Computed values

At the r2SCAN+SOC level, AuLa<sub>2</sub>PtZn<sub>4</sub> (#38) shows a N(E) within ~0.2 eV of E<sub>F</sub> of 0.522 states/eV per atom.